Simulation summary

Formula; Space group; System; Theory; Result; measured
orthorhombic ordered SnS1.5Se0.5; #44; (110) surface plane, 15.7 Å thick; PET-OMat-S (machine-learned potential); surface energy σ 0.26 J/m2; -
SnGeS2; P21/m; sheet, 1 layer; DFT-LDA; IP 5.08 eV; -
monoclinic ordered Mg0.5CdZn0.5CoO3; #8; -; GGA-PBE; "avg. distance from Zn to its 4 NNs 2.023 Å; avg. distance from Co to its 4 NNs 1.979 Å"; -
α-quartz GeO2; P3221; (0001) surface, 7.6 Å film; GGA-PBEsol; calculated band gap 2.67 eV; bulk GeO2 (hexagonal, quartz type, P3121): band gap 6.6 eV